First-principles data

PET-OMat-S (machine-learned potential) run on IrCo2Ni (space group P-6m2), (11-20) surface, 5.2 Å film finished: surface energy σ = 2.5 J/m2
SG4 run on MgY₂ intermetallic (space group Cmcm), (001) surface, 13.5 Å thick finished: DOS within ~0.2 eV of EF = 1.396 states/eV per atom
r²SCAN+rVV10 run on Cs4Co2SeS3F2 (space group Cm) (remark: doubtful) finished: conduction-band effective mass = 1.27 m_e
PBEsol run on TaCo₂Ga intermetallic (space group Fm3̄m), (110) surface, 8.3 Å thick finished: surface energy σ = 2.3 J/m2
HISS run on barium rhodium germanide (BaRh₂Ge₂) (space group I4/mmm), (101) surface, 3.9 Å thick finished: workfunction = 4.3 eV
PET-OMat-S (machine-learned potential) run on MgAg8In2 (space group C2/m), (100) surface, 13.9 Å film finished: surface energy σ = 0.7 J/m2
r²SCAN run on lithium calcium indium fluoride (LiCaInF₆) (space group P3) finished: atomic volume = 11 Å^3/atom
r²SCAN run on V4FeCo3Pt2Ni6 (space group C2) finished: DOS within ~0.4 eV of EF = 0.780 states/eV per atom, spin polarisation of the electronic states near the Fermi level = -14.89 %, largest local magnetic moment (spin contribution) = 3.180 μ_B, mixing enthalpy with respect to I4mm V₂Fe₂PtNi₃ and I4mm V₂Co₂PtNi₃ = -16.03 meV atom⁻¹
MVS run on La₆C₂N (space group C2/m), (010) surface, 5.5 Å thick finished: DOS within ~0.2 eV of EF = 1.100 states/eV per atom
mBEEF run on HfH2Se2 (space group C2/m) finished: mh* (harmonic average over directions) = 0.312 m_e
HSE06 run on CdCaOS (space group Pmm2) finished: average nearest-neighbor distance for cadmium atoms = 2.262 angstrom
r²SCAN run on barium copper tin germanide (Ba₂Cu₄SnGe₃) (space group P4̄m2), neutral Ge monovacancy (V_Ge) (4-fold site), pure-element reservoirs, 30-atom supercell finished: E_f = 0.8 eV
rev-vdW-DF2 run on NbPt₆Sn intermetallic (space group P4/mmm), neutral Sn monovacancy (V_Sn), pure-element reservoirs, 32-atom supercell (remark: doubtful: it includes the strain energy of another functional's geometry) finished: E_f = 0.3 eV
PBEsol run on Ni3Ga2Al (space group P4/mmm), (110) surface, 6.1 Å film finished: DOS within ~0.2 eV of EF = 0.620 states/eV per atom
MACE-MPA-0 (machine-learned potential) run on hafnium iridium silicide (Hf₂IrSi₂) (space group P4/mbm) finished: atomic volume = 16 Å^3/atom
HISS run on lanthanum manganese gallium selenide (La₃MnGaSe₇) (space group P6₃), substitutional Cl on the Se site (Cl_Se) (site 2 of 3), substitution level 1/28 (remark: not the ground state) finished: computed largest gap near EF = 2.177 eV, computed E_LUMO − E_HOMO = 0.422 eV, net μ_spin per cell = 19 μ_B, largest local magnetic moment (spin contribution) = 4.587 μ_B
WC run on Sc3Ru2Ni (space group P4/mmm) (remark: doubtful) finished: DOS within ~0.2 eV of EF = 0.404 states/eV per atom
HSEsol run on AgAu₃Cu₂Sn₂ intermetallic (space group Pm), neutral Au antisite on the Cu site (Au_Cu) (next to 2 Ag, 3 Au, 2 Cu and 3 Sn), simulation box of 32 atoms finished: DOS within ~0.4 eV of EF = 0.278 states/eV per atom
PBEsol run on CrPd₂Au intermetallic (space group P4/mmm), substitutional Mo on the Cr site (Mo_Cr), substitution level 1/8 finished: energy of substitution = 0.3 eV
AM05 run on Ge₁₀SiC (space group Cm), neutral Ge monovacancy (V_Ge) (site 4 of 10), simulation box of 36 atoms finished: DOS within ~0.4 eV of EF = 0.217 states/eV per atom
mTASK run on calcium indium sulfide (Ca₂In₂S₅) (space group P3̄m1), two-dimensional structure, 2-layer slab finished: ionization potential = 6.1 eV
PBEsol+DMFT run on cadmium indium vanadium arsenide (Cd₂InVAs₄) (space group I4̄), substitutional W on the vanadium site (W_V), substitution level 1/4 finished: max. long-lived d moment (PM state) = 0.336 μ_B, largest instantaneous d-shell magnetic moment = 1.858 μ_B
mBEEF run on Zr5Ag (space group P4/mmm), neutral H interstitial, 24-atom cell, Ag-rich (remark: doubtful: it includes the strain energy of another functional's geometry) finished: E_f = -0.6 eV
r²SCAN run on CsGeBiBr6 (space group P312), S substituting for Br, 1 in 18 (remark: doubtful: it includes the strain energy of another functional's geometry) finished: energy of substitution = 1.6 eV
AM05 run on Sr₄Al₅Ga intermetallic (space group Amm2) (remark: doubtful: it includes the strain energy of another functional's geometry) finished: ΔEf = -0.2 eV atom⁻¹
OFR2 run on NbPd₂ intermetallic (space group Immm), substitutional W on the Nb site (W_Nb), W doping level: 20% finished: DOS within ~0.4 eV of EF = 0.617 states/eV per atom
r²SCAN+rVV10 run on Zn₇CdSeTe₇ (space group Pm), neutral Te monovacancy (V_Te) (site 3 of 7), pure-element reservoirs, 32-atom supercell finished: E_f = 3.5 eV
r²SCAN+D3(BJ) run on scandium silver selenide (ScAgSe₂) (space group P2₁2₁2₁), (100) surface, 7.9 Å thick finished: electron affinity (EA) = 4.0 eV
HSE06 run on Au₂CuSn₃ intermetallic (space group C2/m) (remark: doubtful: it includes the strain energy of another functional's geometry) finished: ΔEf = -0.1 eV atom⁻¹
HSE06 run on GaSb (gallium antimonide) (space group R3̄m), (0001) surface, 14.2 Å thick finished: workfunction = 5.0 eV; vs experimental value: GaSb (zincblende, F-43m): work function 4.76 eV
r²SCAN run on B2 AlIr (space group Pm3̄m), substitutional Cr on the Al site (Cr_Al), substitution level 1/16 finished: energy of substitution = 1.6 eV
r²SCAN+SOC run on Hf₆ZnSn₂ intermetallic (space group P6̄2m), (101̄0) surface, 13.2 Å thick finished: workfunction = 4.1 eV